Simulation summary

We ran DFT-PBEsol on a (100) film of CaMgPd (about 14 Å thick, with In for the outermost Mg) (remark: doubtful) and found that its density of states within about 0.2 eV of the Fermi level is 0.414 states/eV per atom. We ran DFT-r2SCAN on Ti3WRu2 (P4/mmm) and found that its density of states within about 0.2 eV of the Fermi level is 0.548 states/eV per atom. When the RuCu2Al6 (10-10) surface (P-3m1) (10.5 Å film) is calculated with DFT-HSE06, the density of states within about 0.2 eV of the Fermi level is 0.349 states/eV per atom. When NbV4Mn5 (P4/mmm) is calculated with DFT-PBEsol, the density of states within about 0.2 eV of the Fermi level is 0.417 states/eV per atom, the shear modulus (Hill average) is 112.0 GPa, the Young's modulus (Hill average) is 293.1 GPa, the elastic constant C11 is 493.9 GPa, the elastic constant C12 is 116.4 GPa and the elastic constant C13 is 151.2 GPa. When the (100) surface of RhPt8Pd2 (C2/m) (20.3 Å film) is calculated with DFT-r2SCAN, the density of states within about 0.2 eV of the Fermi level is 1.708 states/eV per atom. When the Pd4Te (001) surface (P-421c) (11.5 Å film) is calculated with vdW-DF2, the density of states within about 0.2 eV of the Fermi level is 0.661 states/eV per atom. When the NbAu4 (110) surface (I4/m) (9.0 Å film) is calculated with DFT-PBEsol, the density of states within about 0.2 eV of the Fermi level is 0.588 states/eV per atom. We ran r2SCAN+D3(BJ) on the (11-20) surface of BaSrPt (P3m1) (6.6 Å film) and found that its density of states within about 0.2 eV of the Fermi level is 0.381 states/eV per atom.